Calculated properties

When an O vacancy (charge +2; 3.7 Å into the amorphous HfO2 from the interface; nearest its centre are O at 0.6 Å, Hf at 1.9 Å and Hf at 2.1 Å) in a stack of all-amorphous HfO2-on-InGaZn4O7 stack is calculated with PBEsol on HSE06 geometries (remark: atoms' shifts narrowly missed their lab check; one small model of the interface; includes a wider rearrangement of the stack; atoms move off their sites; the defect has rebonded away from its first site), the defect-induced initial-state O 1s binding-energy shift for one atom 3.5 Å from the defect center (lower-valued of 2 site types at that distance) is 0.35 eV, the defect-induced O 1s BE shift without final-state effects (one atom 3.5 Å from the defect center, higher signed value of the 2 site types there) is 0.59 eV, the defect-induced initial-state ΔEB(Hf 4f) for one atom at a distance of 3.6 Å from the defect center is 0.36 eV and the mean defect-induced chemical shift of the oxygen 1s binding energy (initial state, 2 atoms at 3.6 Å from the defect centre) is 0.40 eV.
We ran binary-encounter-Bethe (BEB) theory on G0W0 levels//ωB97X-D3(BJ) on gaseous (SiMeCl2)2 (name: 1,1,2,2-tetrachloro-1,2-dimethyldisilane) (remark: not checked against measurements) and found that its total electron-impact ionization cross section at 12 eV is 0.331 Å², its total electron-impact ionization cross section at 15 eV is 3.17 Å², its total electron-impact ionization cross section at 20 eV is 9.62 Å², its total electron-impact ionization cross section at 30 eV is 18.3 Å², its total electron-impact ionization cross section at 50 eV is 24.8 Å² and its total electron-impact ionization cross section at 70 eV is 25.7 Å².
When Ti_Hf–Sr_Hf in HfZrO4 in Pc, #7 (polar orthorhombic phase, Hf and Zr in alternate (001) planes, charge -1, spin 1/2, about C1 symmetry, nucleus: Zr with 7 O at 2.02 to 2.30 Å, 3.97 Å from the atom with the most spin) is calculated with PBEsol on HSE06 geometries (remark: this charge is never the stable one; the isotropic part is numerically unsure by about 3 MHz; the isotropic part lacks core polarization), the ⁹¹Zr Fermi contact term A_iso is -14.6 MHz.
We ran HSE06 hybrid DFT on an In vacancy near the interface of pseudomorphic In0.5Ga0.5As on InP(001) (3.7 Å into the InP from interface 1, at a site bonded to 4 P) (remark: one site in one model; a metastable level; the defect moves or rebonds away from this site; not converged with the cell's size; this method missed its lab check; includes rebonding) and found that its Franck–Condon (vertical) charge transition level, -2 → -1, above the In0.5Ga0.5As valence band edge is -0.02 eV, its energy gained by relaxing the defect in charge state -1 from the geometry of charge state -2 is 0.49 eV and its total mass-weighted displacement, -1/-2 is 24.3 amu^½ Å.
We ran harmonic transition-state theory on rev-vdW-DF2 on SiH3N(CH3)2_ad → N(CH3)2_ad + SiH3_ad on NiSi(010) (Ni/Si-term., b < a < c) (remark: this method missed its lab check on barriers; a pose with a barely broken bond is lower) and found that its log10(k_rev/s⁻¹) at 300 °C, per site at unit coverages is 8.5.
When a Zn atom (neighbours O at 1.85, 1.90 and 1.94 Å; nearest metal Zn at 2.73 Å; 2.59 Å from the defect) at an O vacancy (charge +2; the missing O was bonded to 1 In and 3 Zn; nearest metals Zn at 2.3 Å, In at 2.3 Å, Zn at 2.6 Å, Zn at 2.7 Å and Zn at 2.7 Å) in amorphous In-Zn mixed oxide with a molar In-to-Zn ratio of 1:3 is calculated with LAK on r2SCAN geometries (remark: such values missed their lab check; a learned potential made the glass), the ⁶⁷Zn quadrupolar coupling constant C_Q is 51.9 MHz and the electric field gradient asymmetry parameter is 0.49.
When V migration by the vacancy mechanism in W in Pm-3n (on W's site, paired with a vacancy of W) is calculated with RPBE on r2SCAN geometries (remark: not checked against measurements), the energy barrier for migration parallel to [100] is 2.66 eV, the upper-bound activation energy for migration in three dimensions is 2.81 eV, the E_saddle,max (solute hops) − E_min (solute–vacancy pair) is 2.30 eV and the solute–vacancy binding energy (positive = attractive) is -0.05 eV.
When a C atom (in C8H24N4Ta; bonded to 3 H and N; one of 8 alike) of the adsorbed product of the step Ta(NMe2)5 → Ta(NMe2)4* + NMe2* on bare, unpassivated (-111) surface of the monoclinic polymorph of HfO2 (0.76 nm⁻² coverage) is calculated with PBEsol ΔSCF on r2SCAN+rVV10 geometries (remark: its lab check passed, but had no case like this; the product may have lower forms), the C 1s binding energy (referenced to the vacuum level of the adsorbate-free surface, calibrated to one measured line) is 290.85 eV.
When Si on Ga's site next to Ti on Ga's site in beta-Ga2O3 in C2/m (charge +1, spin 1/2, on the Ga site with 4 O at a mean 1.84 Å and the Ga site with 6 O at a mean 2.00 Å, about Cs symmetry, nucleus: O with 1 Si at 1.65 Å and 1 Ti at 2.08 Å, 2.08 Å from the atom with the most spin) is calculated with PBEsol on HSE06 geometries, the ¹⁷O isotropic hyperfine coupling constant is -2.06 MHz, the ¹⁷O anisotropic HFCC A_aniso (A∥ = A_iso + 2A_aniso) is -0.20 MHz, the e²qQ/h for ¹⁷O is -3.29 MHz and the Voronoi atomic spin population ρ is 0.000 electrons.
We ran r2SCAN+rVV10 on an isolated slab with 6 metal-atom layers built from bulk P21/c Hf0.5Zr0.5O2 in the (001) orientation (Hf and Zr in alternate planes, 2×1 cell, bare, doped with 1 La for Hf and 1 interstitial H per 53 Å² cell, dopants in the outermost cation layer at the face with the lower vacuum level before doping) (remark: not checked against measurements; the k-mesh can miss a band edge) and found that its IE at the face with the higher vacuum level in the undoped film is 8.10 eV, its surface ionization energy, face with the lower undoped-film vacuum level is 7.08 eV, its electron affinity at the face with the higher vacuum level before doping is 3.76 eV, its electron affinity on the side that had the lower vacuum level in the undoped film is 2.74 eV and its calculated energy band gap (counting any surface states) is 4.34 eV.
We ran ωB97M-V/C-PCM//B3LYP-D4 on the aqueous cleavage of the Ge-O bond of Ge(OH)3-OSiH3 (a cluster model of SiGe's oxide) by F⁻ (6 further explicit waters, etchant at 1 mol/L, associative path) (remark: this method missed its lab check; the change with temperature is unreliable) and found that its decadic logarithm of the Eyring–Polanyi rate per bond in s⁻¹ at 80 °C with etchant at 1 mol dm⁻³ is 4.3.
When the ionization of [Co(C2H3N3)2(H2O)4]²⁺ in water to H⁺ and the conjugate base [Co(C2H2N3)(C2H3N3)(H2O)4]⁺ (ligand, in any protonation state: 1,2,4-triazole) is calculated with r2SCAN-D4/SMD//B3LYP-D4 with no outer waters and a literature proton hydration energy (remark: the same calculation in ωB97M-V/SMD missed its lab check; the method's mean absolute error on like measurements is 4.0 log units), the −log₁₀ Ka (T = 25 °C) is 5.8.
We ran harmonic transition-state theory on r2SCAN+rVV10//rev-vdW-DF2 on the reaction Co(cyclo[C(CHCH3)CHCHCHCH])(EtCp)* → Co(EtCp)* + cyclo[C(CHCH3)CHCHCHCH]* on Si-terminated CoSi2(111) precovered with 16.1 Si per nm² (1.49 nm² cell) (remark: the same calculation in rev-vdW-DF2 missed its lab check on clean surfaces' barriers; DFT didn't follow the whole path) and found that its log10 of the forward rate coefficient in s⁻¹ at 200 °C is -1.9, its log10 of the forward rate coefficient in s⁻¹ at 300 °C is 0.9, its log10 of the forward rate coefficient in s⁻¹ at 400 °C is 2.8 and its log10(k_rev/s⁻¹) at 300 °C, per site at unit coverages is -13.1.
When the gas-phase ligand exchange MoH2(EtCp)2 + AlCl3 → MoH(EtCp)2Cl + AlHCl2 is calculated with ωB97M-V//ωB97X-D3(BJ) (remark: not checked against measurements), the reaction enthalpy ΔHr (298 K) is 78.3 kJ/mol, the ΔG of reaction at 100 °C and 1 bar is 77.6 kJ/mol, the ΔG of reaction at 200 °C and 1 bar is 77.4 kJ/mol, the ΔG of reaction at 300 °C and 1 bar is 77.2 kJ/mol and the ΔG of reaction at 400 °C and 1 bar is 77.1 kJ/mol.
When an O vacancy with added NH near the interface of HfO2 on Si(001) (0.3 Å into the amorphous HfO2 from interface 1, the upper (001) face of Si against HfO2) is calculated with HSE06 hybrid DFT (remark: one site in one model; the defect moves or rebonds away from this site; a nearby site is lower; the passivant doesn't stay bonded at the defect; includes a wider rearrangement of the stack; its depth differs with its charge; not checked against measurements), the binding energy (positive if bound) relative to a free NH radical, Fermi level at the VBM of Si is 7.67 eV and the binding energy relative to an isolated NH radical (positive if bound), EF at the middle of the Si gap is 6.55 eV.
When the reaction TiCpCl3* + SiI3* → TiCpCl2* + SiClI3* on Si/Ti-terminated C54-TiSi2(131) (axes a < b < c) is calculated with optB88-vdW//rev-vdW-DF2 (remark: the same calculation in rev-vdW-DF2 missed its lab check; only an estimate, as no saddle converged; a reactant or product has no intact minimum), the activation energy Ea (reference: reactants adsorbed separately) is 1.64 eV.
We ran HSE06 on r2SCAN geometries on an In atom (bonded to 6 O; to 5 O without the defect; 2.71 Å from the defect) at interstitial H (charge -1; as a hydroxyl; nearest metals In at 2.5 Å, In at 2.7 Å, In at 2.7 Å, In at 2.7 Å and In at 2.8 Å) in amorphous In-Ga mixed oxide with a molar In-to-Ga ratio of 2:1 (remark: such values missed their lab check, which had only other elements; a learned potential made the glass; metals trap two of the electrons, and in HSE06 such forms are almost never as stable as charge +1; includes a lasting rearrangement of the glass) and found that its ¹¹⁵In nuclear quadrupole coupling constant (C_Q) is 163 MHz.
We ran r2SCAN+rVV10 on a gain peak (mostly the Ge-H stretch of GeH3 bonded to Ir) in the infrared difference spectrum (after less before, reacting groups only, field normal to the surface, 20 cm-1 line width) of the step GeH4 → GeH3* + H* on uncovered (111) face of iridium (1.0 nm² supercell) (remark: such values missed their lab check in r2SCAN+rVV10; the product may have lower forms) and found that its harmonic wavenumber is 2090 cm^-1.
When SiF2/ZrSi2(021) (c < a < b setting, Si-terminated) is calculated with optB88-vdW//rev-vdW-DF2 (remark: the same calculation in rev-vdW-DF2 missed its lab check on binding energies), the ΔG_ads (harmonic approximation, 200 °C, 10 Pa) is -0.74 eV, the ΔG_ads (harmonic approximation, 300 °C, 10 Pa) is -0.49 eV and the ΔG_ads (harmonic approximation, 400 °C, 10 Pa) is -0.24 eV.
When the reaction AlCl3* + pyridine(g) → AlCl3(py)* (py = pyridine) at a top Al atom (originally bonded to 3 O) on bare (0001) face of alpha-phase Al2O3 (surface unit cell of 1.37 nm²) is calculated with r2SCAN+rVV10 (remark: not checked against measurements; a state may be metastable), the reaction energy of the ligand's uptake is 1.11 eV.
We ran r2SCAN meta-GGA on anion-substituted wurtzite AlN with 4.17 C and 4.17 O atoms per 100 anion sites (stress-free conditions, Al48C2N44O2 computational cell, 48 formula units reversing polarization by the lowest-barrier unconstrained path located) (remark: not checked against measurements) and found that its ferroelectric switching energy barrier is 81.2 meV per formula unit.
We ran r2SCAN on HSE06 geometries on C on Si's site next to Ge on Si's site in beta-Si3N4 in P63/m (charge -1, spin 1/2, about C1 symmetry, nucleus: C with 3 N at 1.43 to 1.45 Å, part of the defect and with the most spin) and found that its Voronoi atomic spin population ρ is 0.622 electrons.
When Co in P63/mmc, #194 (under uniaxial tension along [0001], all other stress components relaxed) is calculated with DFT (PBEsol) (remark: past the first instability in PBEsol), the frequency of the softest non-translational phonon mode in a small supercell under 12.5% tensile strain (negative values denote imaginary modes) is -2.07 THz and the frequency of the softest non-translational phonon mode in a small supercell under 20% tensile strain (negative values denote imaginary modes) is -3.92 THz.
When polar orthorhombic (Pca21) HfO2 with Y on 12.5% of the cation sites and compensating vacancies on 3.12% of the O sites (clamped to the polar phase's (111) plane at +2% biaxial strain, in its own lowest orientation, one quasi-random Hf28Y4O62 cell) is calculated with HSE06 on r2SCAN+rVV10 geometries (remark: not checked against measurements), the calculated energy band gap (counting any defect levels) is 5.40 eV.
When P_In–P_In in ZB InP (charge 0, C1 symmetry, local vibrational mode: the 6th highest of 15 found about its light atoms, mostly of atoms other than the defect's P and P, in a phonon gap) is calculated with r2SCAN meta-GGA (remark: its lab check passed, but had no case like this; further local modes may be missing), the harmonic wavenumber is 276 cm^-1.
We ran HSE06-D3(BJ)//r2SCAN+rVV10 on the reaction O-H* + InCl3 → O-InCl2* + HCl (first ligand exchange) on hydroxylated wurtzite ZnO (0001) bearing 5.6 bridging OH/nm² (1.08 nm² surface cell) (remark: the polar slab has an unscreened field) and found that its calculated thin-slab Eg including surface states prior to reaction is 2.82 eV, its highest occupied level of the slab relative to the vacuum level before the reaction is -4.97 eV, its lowest unoccupied orbital energy of the unreacted slab on the vacuum scale is -2.15 eV, its calculated thin-slab band gap including surface states after the reaction and removal of any gaseous product is 2.87 eV, its vacuum-aligned highest occupied eigenvalue of the slab in the final state without any gas-phase product is -6.67 eV and its vacuum-referenced LUMO level of the slab after the step and desorption of any gaseous product is -3.80 eV.
When AuAl2 in Fm-3m, #225 (fluorite, sheared on the (111) plane in the [11-2] direction, all other stresses relaxed to zero) is calculated with r2SCAN meta-GGA (remark: past the first instability in r2SCAN), the length of the most stretched Al–Al bond at 21% shear strain is 3.356 Å, the length of the most stretched Al–Al bond at 24.5% shear strain is 3.477 Å, the length of the most stretched Al–Al bond at 28% shear strain is 3.611 Å and the length of the most stretched Al–Al bond at 31.5% shear strain is 3.767 Å.
We ran r2SCAN+rVV10 on the removal of one surface atom as CF2(g) on initially bare diamond(100), with symmetric dimers (2×1), after adsorbing 11.9 HF per nm² (surface unit cell of 1.01 nm²) (remark: not checked against measurements; an upper bound; r2SCAN+rVV10's magnetism here may be an artefact) and found that its removal energy of the most easily removed site found, with surface species providing any ligands is 8.34 eV.
We ran ωB97M-V//ωB97X-D3(BJ) on the gas-phase dissociation MnCp(CO)2(OH2)⁺ → MnCp(CO)(OH2) + CO⁺ (remark: not checked against measurements; the double hybrid and the other functionals disagree; a ground state's spin is unsure) and found that its energy change on dissociation at 0 K is 9.27 eV.
When the recoil ejection of H from the surface of HCl/Ge(100) at a coverage of 1.6 HCl per nm² (starting from the clean p(2×2) buckled-dimer surface) (H coordinated to 1 Ge of the surface, topmost atom 0.51 Å higher, H kicked straight out along the normal, lateral cell area 1.28 nm², 0 K) is calculated with r2SCAN molecular dynamics (remark: this method missed its lab check on differences between elements' cohesive energies; from the kinematics of one elastic head-on hit from behind, so not a sputtering threshold), the minimum He ion energy needed to transfer the threshold recoil energy is 4.99 eV, the minimum Ne ion energy needed to transfer the threshold recoil energy is 17.7 eV, the minimum Ar ion energy needed to transfer the threshold recoil energy is 33.4 eV, the minimum Kr ion energy needed to transfer the threshold recoil energy is 68.3 eV, the minimum Xe ion energy needed to transfer the threshold recoil energy is 106 eV and the min. e-beam energy for threshold recoil is 1.47 keV.
We ran G0W0@ωB97X-D3(BJ)//ωB97X-D3(BJ) on gaseous TeH(SiMe3) (name: hydrido(trimethylsilyl)tellurium) and found that its binding energy of occupied level 1 counted down from the HOMO, degenerate levels counted once is 8.1 eV.
When an O atom (of a hydroxyl; neighbours Zn at 2.02 Å (which has 4 O), In at 2.12 Å (5 O); H at 0.978 Å; 0.98 Å from the defect) at interstitial H (charge +1; as a hydroxyl; nearest metals Zn at 2.4 Å, In at 2.4 Å, Zn at 2.6 Å, Ga at 2.7 Å and Zn at 2.9 Å) in In-Ga-Zn oxide (amorphous, 2:2:1 metal atomic ratio) is calculated with r2SCAN with a full core hole (remark: such values missed their lab check; a learned potential made the glass), the shift in the O K-edge absorption threshold with respect to the same atom without the defect is 2.06 eV and the defect-induced shift of the same atom's O K-edge absorption centroid is 0.80 eV.